Relaxed structures from a DFT study of CoCp(CO)2 adsorbed on bare wurtzite ZnO(10-10)

They can include metastable forms and reference structures, such as a clean host or a free molecule. Learned potentials proposed many of the starting structures, and made any amorphous part.

A slab (C7CoH5O66Zn64), relaxed in r2SCAN+rVV10 with the first 64 atoms held:
143
Lattice="12.9027 0 0 0 10.3924 0 0 0 30" pbc="T T F"
O 1.611 1.972 5
O 4.837 1.972 5
O 8.062 1.972 5
O 11.288 1.972 5
O 1.611 7.168 5
O 4.837 7.168 5
O 8.062 7.168 5
O 11.288 7.168 5
Zn 1.607 0.163 5.344
Zn 4.833 0.163 5.344
Zn 8.059 0.163 5.344
Zn 11.284 0.163 5.344
Zn 1.607 5.359 5.344
Zn 4.833 5.359 5.344
Zn 8.059 5.359 5.344
Zn 11.284 5.359 5.344
Zn 3.224 2.578 5.815
Zn 6.45 2.578 5.815
Zn 9.675 2.578 5.815
Zn 12.901 2.578 5.815
Zn 3.224 7.774 5.815
Zn 6.45 7.774 5.815
Zn 9.675 7.774 5.815
Zn 12.901 7.774 5.815
O 3.22 4.541 5.964
O 6.446 4.541 5.964
O 9.671 4.541 5.964
O 12.897 4.541 5.964
O 3.22 9.737 5.964
O 6.446 9.737 5.964
O 9.671 9.737 5.964
O 12.897 9.737 5.964
O 0.003 1.941 7.765
O 3.228 1.941 7.765
O 6.454 1.941 7.765
O 9.68 1.941 7.765
O 0.003 7.137 7.765
O 3.228 7.137 7.765
O 6.454 7.137 7.765
O 9.68 7.137 7.765
Zn -0.001 5.179 7.878
Zn 3.225 5.179 7.878
Zn 6.45 5.179 7.878
Zn 9.676 5.179 7.878
Zn -0.001 10.376 7.878
Zn 3.225 10.376 7.878
Zn 6.45 10.376 7.878
Zn 9.676 10.376 7.878
Zn 1.616 2.556 8.675
Zn 4.841 2.556 8.675
Zn 8.067 2.556 8.675
Zn 11.293 2.556 8.675
Zn 1.616 7.752 8.675
Zn 4.841 7.752 8.675
Zn 8.067 7.752 8.675
Zn 11.293 7.752 8.675
O 1.612 4.53 8.758
O 4.838 4.53 8.758
O 8.064 4.53 8.758
O 11.289 4.53 8.758
O 1.612 9.726 8.758
O 4.838 9.726 8.758
O 8.064 9.726 8.758
O 11.289 9.726 8.758
O 1.622 1.932 10.547
O 4.822 1.944 10.571
O 8.052 1.942 10.569
O 11.303 1.948 10.574
Zn 1.613 5.172 10.61
Zn 4.854 5.16 10.621
Zn 8.065 5.157 10.641
Zn 11.281 5.165 10.618
O 1.613 7.136 10.559
O 4.819 7.134 10.566
O 8.067 7.133 10.564
O 11.312 7.137 10.567
Zn 1.617 10.357 10.634
Zn 4.838 10.363 10.643
Zn 8.061 10.356 10.643
Zn 11.29 10.364 10.639
Zn 9.675 2.588 11.433
Zn 6.441 7.775 11.438
Zn 9.688 7.778 11.438
Zn 0.04 2.538 11.483
Zn 3.204 2.533 11.52
Zn 6.428 2.584 11.467
O 0.006 4.513 11.509
O 3.217 4.509 11.49
Zn 0.028 7.813 11.468
Zn 3.202 7.815 11.468
O 6.455 4.546 11.552
O 9.684 4.549 11.556
O 6.451 9.735 11.552
O 9.679 9.738 11.55
O 0.001 9.765 11.555
O 3.224 9.765 11.56
Zn 3.39 5.224 13.293
Zn 12.758 5.231 13.313
O 3.231 7.15 13.343
O 12.887 7.155 13.35
O 0.069 1.931 13.388
O 3.148 1.939 13.409
O 6.433 1.953 13.38
O 9.673 1.957 13.352
O 6.447 7.136 13.355
O 9.694 7.145 13.362
Zn 6.457 5.165 13.507
Zn 9.675 5.177 13.5
Zn 0.065 10.321 13.515
Zn 3.169 10.335 13.529
Zn 6.447 10.378 13.5
Zn 9.678 10.382 13.491
Zn 11.325 2.702 13.944
Zn 8.052 2.764 13.975
Zn 4.833 7.981 13.963
Zn 8.063 7.958 13.953
Zn 11.296 8.011 13.964
Zn 4.8 2.666 14.118
O 1.628 4.668 14.192
O 4.831 4.537 14.268
O 11.303 4.528 14.296
O 8.074 4.574 14.334
O 4.829 9.788 14.317
O 8.068 9.767 14.307
O 11.301 9.818 14.331
Zn 1.593 2.511 14.448
Zn 1.616 7.713 14.355
O 1.612 9.601 14.352
C 1.606 5.002 15.514
O 1.588 6.211 15.802
O 4.177 2.525 16.299
C 3.09 2.948 16.404
H 12.151 1.704 16.456
H 11.752 4.382 16.504
Co 1.508 3.49 16.648
C 12.66 2.428 17.079
C 12.433 3.83 17.137
C 0.775 2.116 18.025
H 1.198 1.138 18.193
C 0.388 4.378 18.152
H 0.467 5.423 18.406
C 1.143 3.323 18.701
H 1.902 3.411 19.462

A slab (C7CoH5O66Zn64), relaxed in r2SCAN+rVV10 with the first 64 atoms held:
143
Lattice="12.9027 0 0 0 10.3924 0 0 0 30" pbc="T T F"
O 1.611 1.972 5
O 4.837 1.972 5
O 8.062 1.972 5
O 11.288 1.972 5
O 1.611 7.168 5
O 4.837 7.168 5
O 8.062 7.168 5
O 11.288 7.168 5
Zn 1.607 0.163 5.344
Zn 4.833 0.163 5.344
Zn 8.059 0.163 5.344
Zn 11.284 0.163 5.344
Zn 1.607 5.359 5.344
Zn 4.833 5.359 5.344
Zn 8.059 5.359 5.344
Zn 11.284 5.359 5.344
Zn 3.224 2.578 5.815
Zn 6.45 2.578 5.815
Zn 9.675 2.578 5.815
Zn 12.901 2.578 5.815
Zn 3.224 7.774 5.815
Zn 6.45 7.774 5.815
Zn 9.675 7.774 5.815
Zn 12.901 7.774 5.815
O 3.22 4.541 5.964
O 6.446 4.541 5.964
O 9.671 4.541 5.964
O 12.897 4.541 5.964
O 3.22 9.737 5.964
O 6.446 9.737 5.964
O 9.671 9.737 5.964
O 12.897 9.737 5.964
O 0.003 1.941 7.765
O 3.228 1.941 7.765
O 6.454 1.941 7.765
O 9.68 1.941 7.765
O 0.003 7.137 7.765
O 3.228 7.137 7.765
O 6.454 7.137 7.765
O 9.68 7.137 7.765
Zn -0.001 5.179 7.878
Zn 3.225 5.179 7.878
Zn 6.45 5.179 7.878
Zn 9.676 5.179 7.878
Zn -0.001 10.376 7.878
Zn 3.225 10.376 7.878
Zn 6.45 10.376 7.878
Zn 9.676 10.376 7.878
Zn 1.616 2.556 8.675
Zn 4.841 2.556 8.675
Zn 8.067 2.556 8.675
Zn 11.293 2.556 8.675
Zn 1.616 7.752 8.675
Zn 4.841 7.752 8.675
Zn 8.067 7.752 8.675
Zn 11.293 7.752 8.675
O 1.612 4.53 8.758
O 4.838 4.53 8.758
O 8.064 4.53 8.758
O 11.289 4.53 8.758
O 1.612 9.726 8.758
O 4.838 9.726 8.758
O 8.064 9.726 8.758
O 11.289 9.726 8.758
O 1.608 7.132 10.549
O 1.618 1.942 10.556
O 4.828 1.947 10.572
O 8.065 1.933 10.562
O 11.301 1.945 10.57
Zn 1.611 5.171 10.617
Zn 4.844 5.166 10.624
Zn 8.068 5.159 10.646
Zn 11.277 5.162 10.624
O 4.819 7.137 10.569
O 8.079 7.133 10.569
O 11.31 7.13 10.561
Zn 8.065 10.344 10.643
Zn 1.615 10.362 10.629
Zn 4.846 10.361 10.636
Zn 11.28 10.358 10.638
Zn 6.451 2.583 11.438
Zn 9.681 2.585 11.44
Zn 6.451 7.771 11.431
Zn 0.022 2.543 11.487
Zn 3.206 2.552 11.486
O 0.006 4.514 11.517
O 3.219 4.524 11.534
Zn 0.019 7.818 11.473
Zn 3.186 7.81 11.462
Zn 9.709 7.763 11.473
O 9.675 9.725 11.546
O 0.001 9.772 11.53
O 3.23 9.765 11.541
O 6.445 4.544 11.56
O 9.679 4.545 11.568
O 6.448 9.731 11.553
O 9.675 1.929 13.348
Zn 3.353 5.262 13.347
Zn 12.742 5.282 13.313
O 0.011 7.194 13.329
O 3.209 7.178 13.343
O 0.045 1.902 13.391
O 3.196 1.925 13.398
O 6.449 1.945 13.356
O 6.452 7.125 13.354
O 9.704 7.128 13.386
Zn 6.455 5.162 13.507
Zn 9.682 5.165 13.533
Zn 0.03 10.274 13.495
Zn 3.188 10.304 13.496
Zn 9.684 10.346 13.49
Zn 6.449 10.368 13.498
Zn 4.838 7.975 13.926
Zn 4.825 2.722 13.978
Zn 8.073 2.747 13.971
Zn 11.312 2.688 13.969
Zn 8.078 7.943 13.962
O 1.584 4.656 14.185
Zn 11.304 7.929 14.15
Zn 1.61 2.495 14.297
O 4.814 4.545 14.324
O 11.322 4.509 14.292
O 8.06 4.555 14.338
O 1.618 9.664 14.332
O 4.834 9.777 14.33
O 8.059 9.754 14.307
O 11.29 9.783 14.319
Zn 1.61 7.755 14.451
C 1.618 4.682 15.543
O 1.66 3.53 16.043
O 11.809 6.978 16.088
C 0.035 6.687 16.222
H 3.645 8.415 16.214
H 4.413 5.783 16.257
Co 1.656 6.311 16.483
C 3.255 7.621 16.839
C 3.684 6.267 16.896
C 2.237 7.789 17.824
C 2.955 5.617 17.954
H 1.684 8.699 18
H 3.035 4.574 18.215
C 2.079 6.555 18.529
H 1.373 6.367 19.322

A slab (C7CoH5O66Zn64), relaxed in r2SCAN+rVV10 with the first 64 atoms held:
143
Lattice="12.9027 0 0 0 10.3924 0 0 0 30" pbc="T T F"
O 1.611 1.972 5
O 4.837 1.972 5
O 8.062 1.972 5
O 11.288 1.972 5
O 1.611 7.168 5
O 4.837 7.168 5
O 8.062 7.168 5
O 11.288 7.168 5
Zn 1.607 0.163 5.344
Zn 4.833 0.163 5.344
Zn 8.059 0.163 5.344
Zn 11.284 0.163 5.344
Zn 1.607 5.359 5.344
Zn 4.833 5.359 5.344
Zn 8.059 5.359 5.344
Zn 11.284 5.359 5.344
Zn 3.224 2.578 5.815
Zn 6.45 2.578 5.815
Zn 9.675 2.578 5.815
Zn 12.901 2.578 5.815
Zn 3.224 7.774 5.815
Zn 6.45 7.774 5.815
Zn 9.675 7.774 5.815
Zn 12.901 7.774 5.815
O 3.22 4.541 5.964
O 6.446 4.541 5.964
O 9.671 4.541 5.964
O 12.897 4.541 5.964
O 3.22 9.737 5.964
O 6.446 9.737 5.964
O 9.671 9.737 5.964
O 12.897 9.737 5.964
O 0.003 1.941 7.765
O 3.228 1.941 7.765
O 6.454 1.941 7.765
O 9.68 1.941 7.765
O 0.003 7.137 7.765
O 3.228 7.137 7.765
O 6.454 7.137 7.765
O 9.68 7.137 7.765
Zn -0.001 5.179 7.878
Zn 3.225 5.179 7.878
Zn 6.45 5.179 7.878
Zn 9.676 5.179 7.878
Zn -0.001 10.376 7.878
Zn 3.225 10.376 7.878
Zn 6.45 10.376 7.878
Zn 9.676 10.376 7.878
Zn 1.616 2.556 8.675
Zn 4.841 2.556 8.675
Zn 8.067 2.556 8.675
Zn 11.293 2.556 8.675
Zn 1.616 7.752 8.675
Zn 4.841 7.752 8.675
Zn 8.067 7.752 8.675
Zn 11.293 7.752 8.675
O 1.612 4.53 8.758
O 4.838 4.53 8.758
O 8.064 4.53 8.758
O 11.289 4.53 8.758
O 1.612 9.726 8.758
O 4.838 9.726 8.758
O 8.064 9.726 8.758
O 11.289 9.726 8.758
O 1.608 7.132 10.549
O 1.618 1.942 10.556
O 4.828 1.947 10.572
O 8.065 1.933 10.562
O 11.3 1.945 10.57
Zn 1.61 5.171 10.617
Zn 4.844 5.166 10.624
Zn 8.068 5.159 10.646
Zn 11.277 5.162 10.624
O 4.819 7.137 10.569
O 8.079 7.132 10.569
O 11.31 7.13 10.561
Zn 8.065 10.344 10.643
Zn 1.615 10.362 10.629
Zn 4.846 10.361 10.636
Zn 11.279 10.358 10.638
Zn 6.451 2.583 11.438
Zn 9.681 2.585 11.441
Zn 6.451 7.771 11.431
Zn 0.022 2.543 11.487
Zn 3.206 2.552 11.486
O 0.006 4.514 11.516
O 3.219 4.524 11.534
Zn 0.019 7.817 11.473
Zn 3.186 7.81 11.462
Zn 9.709 7.763 11.473
O 9.674 9.725 11.546
O 0.001 9.772 11.53
O 3.23 9.765 11.541
O 6.445 4.544 11.559
O 9.678 4.544 11.568
O 6.448 9.731 11.553
O 9.675 1.929 13.348
Zn 3.353 5.262 13.347
Zn 12.742 5.282 13.313
O 0.01 7.193 13.328
O 3.209 7.178 13.343
O 0.045 1.902 13.391
O 3.196 1.924 13.398
O 6.449 1.945 13.356
O 6.452 7.125 13.354
O 9.703 7.127 13.386
Zn 6.455 5.161 13.507
Zn 9.681 5.164 13.533
Zn 0.029 10.273 13.495
Zn 3.188 10.304 13.496
Zn 9.683 10.346 13.491
Zn 6.449 10.368 13.498
Zn 4.838 7.975 13.926
Zn 4.825 2.722 13.978
Zn 8.073 2.747 13.971
Zn 11.312 2.687 13.969
Zn 8.077 7.942 13.962
O 1.584 4.654 14.184
Zn 11.304 7.928 14.15
Zn 1.61 2.494 14.297
O 4.814 4.544 14.324
O 11.321 4.508 14.292
O 8.059 4.555 14.338
O 1.618 9.664 14.331
O 4.834 9.776 14.33
O 8.059 9.754 14.307
O 11.29 9.782 14.319
Zn 1.609 7.755 14.45
C 1.618 4.681 15.542
O 1.66 3.53 16.042
O 11.809 6.976 16.089
H 4.416 5.8 16.244
C 0.035 6.685 16.222
H 3.631 8.428 16.217
Co 1.657 6.31 16.482
C 3.248 7.628 16.839
C 3.686 6.276 16.887
C 2.232 7.784 17.829
C 2.965 5.615 17.944
H 1.675 8.689 18.012
H 3.052 4.572 18.198
C 2.084 6.545 18.527
H 1.383 6.348 19.322

A slab (C7CoH5O66Zn64), relaxed in r2SCAN+rVV10 with the first 64 atoms held:
143
Lattice="12.9027 0 0 0 10.3924 0 0 0 30" pbc="T T F"
O 1.611 1.972 5
O 4.837 1.972 5
O 8.062 1.972 5
O 11.288 1.972 5
O 1.611 7.168 5
O 4.837 7.168 5
O 8.062 7.168 5
O 11.288 7.168 5
Zn 1.607 0.163 5.344
Zn 4.833 0.163 5.344
Zn 8.059 0.163 5.344
Zn 11.284 0.163 5.344
Zn 1.607 5.359 5.344
Zn 4.833 5.359 5.344
Zn 8.059 5.359 5.344
Zn 11.284 5.359 5.344
Zn 3.224 2.578 5.815
Zn 6.45 2.578 5.815
Zn 9.675 2.578 5.815
Zn 12.901 2.578 5.815
Zn 3.224 7.774 5.815
Zn 6.45 7.774 5.815
Zn 9.675 7.774 5.815
Zn 12.901 7.774 5.815
O 3.22 4.541 5.964
O 6.446 4.541 5.964
O 9.671 4.541 5.964
O 12.897 4.541 5.964
O 3.22 9.737 5.964
O 6.446 9.737 5.964
O 9.671 9.737 5.964
O 12.897 9.737 5.964
O 0.003 1.941 7.765
O 3.228 1.941 7.765
O 6.454 1.941 7.765
O 9.68 1.941 7.765
O 0.003 7.137 7.765
O 3.228 7.137 7.765
O 6.454 7.137 7.765
O 9.68 7.137 7.765
Zn -0.001 5.179 7.878
Zn 3.225 5.179 7.878
Zn 6.45 5.179 7.878
Zn 9.676 5.179 7.878
Zn -0.001 10.376 7.878
Zn 3.225 10.376 7.878
Zn 6.45 10.376 7.878
Zn 9.676 10.376 7.878
Zn 1.616 2.556 8.675
Zn 4.841 2.556 8.675
Zn 8.067 2.556 8.675
Zn 11.293 2.556 8.675
Zn 1.616 7.752 8.675
Zn 4.841 7.752 8.675
Zn 8.067 7.752 8.675
Zn 11.293 7.752 8.675
O 1.612 4.53 8.758
O 4.838 4.53 8.758
O 8.064 4.53 8.758
O 11.289 4.53 8.758
O 1.612 9.726 8.758
O 4.838 9.726 8.758
O 8.064 9.726 8.758
O 11.289 9.726 8.758
O 1.638 1.938 10.569
O 4.837 1.93 10.552
O 8.054 1.944 10.568
O 11.302 1.938 10.565
Zn 4.838 5.149 10.639
Zn 1.605 5.15 10.637
Zn 8.076 5.154 10.634
Zn 11.291 5.154 10.643
O 1.61 7.128 10.557
O 4.837 7.127 10.556
O 8.074 7.13 10.557
O 11.291 7.13 10.56
Zn 1.62 10.36 10.644
Zn 4.828 10.357 10.632
Zn 8.066 10.365 10.634
Zn 11.297 10.356 10.642
Zn 0.025 2.578 11.449
Zn 9.68 2.584 11.43
Zn 0.002 7.782 11.437
Zn 3.224 7.774 11.433
Zn 6.454 7.764 11.425
Zn 9.681 7.784 11.437
Zn 3.255 2.575 11.502
Zn 6.422 2.589 11.465
O 3.22 4.536 11.522
O 6.464 4.547 11.533
O 6.449 9.725 11.53
O 9.68 4.543 11.564
O 12.898 4.538 11.555
O 0.005 9.741 11.561
O 3.23 9.733 11.566
O 9.676 9.743 11.553
O 3.223 7.12 13.339
O 6.463 7.137 13.342
O 0.018 1.948 13.366
O 6.433 1.947 13.355
O 3.282 1.959 13.391
O 9.681 1.957 13.353
O -0.001 7.143 13.351
O 9.672 7.152 13.357
Zn 6.421 10.377 13.431
Zn 3.24 0.002 13.505
Zn 3.223 5.136 13.457
Zn 0.007 5.172 13.501
Zn 6.453 5.16 13.47
Zn 9.672 5.185 13.509
Zn 0.011 10.378 13.513
Zn 9.677 10.387 13.492
Zn 8.049 2.774 13.926
Zn 4.833 7.932 13.944
Zn 1.641 2.732 14.04
Zn 11.305 2.777 13.953
Zn 1.622 7.956 13.951
Zn 8.059 7.983 13.951
Zn 11.294 7.97 13.957
O 4.841 4.549 14.236
Zn 4.882 2.659 14.33
O 1.616 4.571 14.311
O 8.06 4.573 14.343
O 11.287 4.582 14.328
O 4.849 9.739 14.341
O 1.629 9.761 14.329
O 8.042 9.795 14.307
O 11.286 9.777 14.323
H 7.172 0.774 15.739
O 2.289 2.162 16.274
C 3.421 2.278 16.484
C 6.672 1.111 16.639
H 5.004 10.05 16.772
Co 5.066 2.447 16.928
C 5.108 4.192 16.887
O 5.164 5.323 17.038
C 5.549 0.469 17.232
H 7.826 2.899 17.302
C 7.04 2.182 17.487
C 5.279 1.096 18.497
C 6.188 2.158 18.652
H 4.482 0.833 19.175
H 6.225 2.858 19.472

A slab (C7CoH5O66Zn64), relaxed in r2SCAN+rVV10 with the first 64 atoms held:
143
Lattice="12.9027 0 0 0 10.3924 0 0 0 30" pbc="T T F"
O 1.611 1.972 5
O 4.837 1.972 5
O 8.062 1.972 5
O 11.288 1.972 5
O 1.611 7.168 5
O 4.837 7.168 5
O 8.062 7.168 5
O 11.288 7.168 5
Zn 1.607 0.163 5.344
Zn 4.833 0.163 5.344
Zn 8.059 0.163 5.344
Zn 11.284 0.163 5.344
Zn 1.607 5.359 5.344
Zn 4.833 5.359 5.344
Zn 8.059 5.359 5.344
Zn 11.284 5.359 5.344
Zn 3.224 2.578 5.815
Zn 6.45 2.578 5.815
Zn 9.675 2.578 5.815
Zn 12.901 2.578 5.815
Zn 3.224 7.774 5.815
Zn 6.45 7.774 5.815
Zn 9.675 7.774 5.815
Zn 12.901 7.774 5.815
O 3.22 4.541 5.964
O 6.446 4.541 5.964
O 9.671 4.541 5.964
O 12.897 4.541 5.964
O 3.22 9.737 5.964
O 6.446 9.737 5.964
O 9.671 9.737 5.964
O 12.897 9.737 5.964
O 0.003 1.941 7.765
O 3.228 1.941 7.765
O 6.454 1.941 7.765
O 9.68 1.941 7.765
O 0.003 7.137 7.765
O 3.228 7.137 7.765
O 6.454 7.137 7.765
O 9.68 7.137 7.765
Zn -0.001 5.179 7.878
Zn 3.225 5.179 7.878
Zn 6.45 5.179 7.878
Zn 9.676 5.179 7.878
Zn -0.001 10.376 7.878
Zn 3.225 10.376 7.878
Zn 6.45 10.376 7.878
Zn 9.676 10.376 7.878
Zn 1.616 2.556 8.675
Zn 4.841 2.556 8.675
Zn 8.067 2.556 8.675
Zn 11.293 2.556 8.675
Zn 1.616 7.752 8.675
Zn 4.841 7.752 8.675
Zn 8.067 7.752 8.675
Zn 11.293 7.752 8.675
O 1.612 4.53 8.758
O 4.838 4.53 8.758
O 8.064 4.53 8.758
O 11.289 4.53 8.758
O 1.612 9.726 8.758
O 4.838 9.726 8.758
O 8.064 9.726 8.758
O 11.289 9.726 8.758
O 1.623 1.932 10.547
O 4.824 1.944 10.571
O 8.054 1.942 10.569
O 11.304 1.948 10.574
Zn 1.614 5.172 10.61
Zn 4.854 5.159 10.621
Zn 8.066 5.157 10.642
Zn 11.282 5.165 10.618
O 1.613 7.136 10.559
O 4.82 7.134 10.566
O 8.068 7.133 10.564
O 11.313 7.137 10.568
Zn 1.618 10.357 10.634
Zn 4.839 10.363 10.643
Zn 8.062 10.356 10.643
Zn 11.29 10.364 10.639
Zn 9.676 2.588 11.434
Zn 6.442 7.775 11.438
Zn 9.689 7.778 11.438
Zn 0.041 2.538 11.483
Zn 3.204 2.533 11.52
Zn 6.429 2.584 11.466
O 0.007 4.513 11.51
O 3.217 4.509 11.49
Zn 0.029 7.812 11.469
Zn 3.202 7.815 11.468
O 6.456 4.546 11.551
O 9.686 4.55 11.557
O 6.451 9.735 11.552
O 9.68 9.738 11.55
O 0.002 9.764 11.555
O 3.225 9.765 11.56
Zn 3.391 5.224 13.292
Zn 12.759 5.231 13.314
O 3.232 7.15 13.343
O 0.07 1.931 13.387
O 3.15 1.938 13.409
O 6.436 1.952 13.379
O 9.675 1.957 13.353
O 6.448 7.136 13.355
O 9.695 7.145 13.362
O 12.888 7.155 13.351
Zn 6.458 5.165 13.506
Zn 9.678 5.177 13.503
Zn 0.066 10.322 13.515
Zn 3.17 10.334 13.529
Zn 6.448 10.378 13.5
Zn 9.679 10.383 13.491
Zn 11.327 2.704 13.947
Zn 8.053 2.764 13.975
Zn 4.834 7.981 13.963
Zn 8.064 7.958 13.952
Zn 11.298 8.012 13.965
Zn 4.802 2.666 14.116
O 1.629 4.668 14.192
O 4.833 4.537 14.266
O 11.306 4.529 14.302
O 8.076 4.575 14.334
O 4.83 9.788 14.317
O 8.069 9.766 14.306
O 11.302 9.819 14.332
Zn 1.595 2.51 14.446
Zn 1.618 7.713 14.357
O 1.613 9.601 14.353
C 1.61 5 15.514
O 1.593 6.209 15.804
O 4.185 2.525 16.3
H 12.114 1.759 16.412
C 3.097 2.947 16.403
H 11.781 4.441 16.538
Co 1.513 3.485 16.645
C 12.644 2.452 17.052
C 12.451 3.857 17.154
C 0.755 2.087 17.983
H 1.156 1.095 18.119
C 0.422 4.354 18.181
H 0.526 5.388 18.468
C 1.155 3.264 18.693
H 1.921 3.31 19.451

A slab (C7CoH5O66Zn64), relaxed in r2SCAN+rVV10 with the first 64 atoms held:
143
Lattice="12.9027 0 0 0 10.3924 0 0 0 30" pbc="T T F"
O 1.611 1.972 5
O 4.837 1.972 5
O 8.062 1.972 5
O 11.288 1.972 5
O 1.611 7.168 5
O 4.837 7.168 5
O 8.062 7.168 5
O 11.288 7.168 5
Zn 1.607 0.163 5.344
Zn 4.833 0.163 5.344
Zn 8.059 0.163 5.344
Zn 11.284 0.163 5.344
Zn 1.607 5.359 5.344
Zn 4.833 5.359 5.344
Zn 8.059 5.359 5.344
Zn 11.284 5.359 5.344
Zn 3.224 2.578 5.815
Zn 6.45 2.578 5.815
Zn 9.675 2.578 5.815
Zn 12.901 2.578 5.815
Zn 3.224 7.774 5.815
Zn 6.45 7.774 5.815
Zn 9.675 7.774 5.815
Zn 12.901 7.774 5.815
O 3.22 4.541 5.964
O 6.446 4.541 5.964
O 9.671 4.541 5.964
O 12.897 4.541 5.964
O 3.22 9.737 5.964
O 6.446 9.737 5.964
O 9.671 9.737 5.964
O 12.897 9.737 5.964
O 0.003 1.941 7.765
O 3.228 1.941 7.765
O 6.454 1.941 7.765
O 9.68 1.941 7.765
O 0.003 7.137 7.765
O 3.228 7.137 7.765
O 6.454 7.137 7.765
O 9.68 7.137 7.765
Zn -0.001 5.179 7.878
Zn 3.225 5.179 7.878
Zn 6.45 5.179 7.878
Zn 9.676 5.179 7.878
Zn -0.001 10.376 7.878
Zn 3.225 10.376 7.878
Zn 6.45 10.376 7.878
Zn 9.676 10.376 7.878
Zn 1.616 2.556 8.675
Zn 4.841 2.556 8.675
Zn 8.067 2.556 8.675
Zn 11.293 2.556 8.675
Zn 1.616 7.752 8.675
Zn 4.841 7.752 8.675
Zn 8.067 7.752 8.675
Zn 11.293 7.752 8.675
O 1.612 4.53 8.758
O 4.838 4.53 8.758
O 8.064 4.53 8.758
O 11.289 4.53 8.758
O 1.612 9.726 8.758
O 4.838 9.726 8.758
O 8.064 9.726 8.758
O 11.289 9.726 8.758
O 1.609 7.132 10.549
O 1.618 1.942 10.556
O 4.829 1.947 10.572
O 8.065 1.932 10.562
O 11.3 1.945 10.57
Zn 1.611 5.172 10.617
Zn 4.845 5.166 10.623
Zn 8.069 5.16 10.646
Zn 11.277 5.162 10.624
O 4.82 7.137 10.569
O 8.079 7.133 10.57
O 11.31 7.13 10.561
Zn 8.066 10.344 10.644
Zn 1.615 10.362 10.629
Zn 4.847 10.361 10.636
Zn 11.279 10.358 10.638
Zn 6.452 2.583 11.438
Zn 9.681 2.585 11.441
Zn 6.452 7.771 11.432
Zn 0.022 2.543 11.486
Zn 3.206 2.553 11.485
O 0.006 4.514 11.516
O 3.219 4.525 11.533
Zn 0.019 7.817 11.474
Zn 3.187 7.81 11.462
Zn 9.71 7.763 11.475
O 9.675 9.725 11.546
O 0.001 9.771 11.53
O 3.231 9.765 11.54
O 6.446 4.544 11.559
O 9.679 4.544 11.568
O 6.449 9.731 11.554
O 9.675 1.928 13.349
Zn 3.354 5.263 13.345
Zn 12.743 5.281 13.313
O 0.012 7.192 13.329
O 3.212 7.179 13.343
O 0.044 1.901 13.39
O 3.197 1.924 13.396
O 6.45 1.945 13.355
O 6.451 7.126 13.356
O 9.705 7.128 13.388
Zn 6.457 5.162 13.505
Zn 9.683 5.165 13.533
Zn 0.029 10.273 13.495
Zn 3.188 10.305 13.494
Zn 9.684 10.345 13.492
Zn 6.45 10.368 13.499
Zn 4.838 7.978 13.931
Zn 4.825 2.721 13.976
Zn 8.073 2.747 13.971
Zn 11.312 2.688 13.969
Zn 8.079 7.942 13.963
O 1.587 4.652 14.181
Zn 11.307 7.926 14.154
Zn 1.609 2.491 14.295
O 4.816 4.544 14.32
O 11.322 4.509 14.293
O 8.06 4.555 14.338
O 1.618 9.664 14.329
O 4.833 9.78 14.332
O 8.06 9.753 14.307
O 11.29 9.78 14.32
Zn 1.612 7.755 14.449
C 1.625 4.678 15.539
O 1.661 3.527 16.039
O 11.828 6.977 16.094
H 4.451 5.903 16.165
C 0.055 6.686 16.224
H 3.564 8.501 16.245
Co 1.677 6.308 16.478
C 3.719 6.333 16.836
C 3.229 7.668 16.85
C 3.046 5.606 17.88
C 2.233 7.747 17.87
H 3.176 4.557 18.09
H 1.648 8.623 18.102
C 2.147 6.478 18.522
H 1.475 6.224 19.326
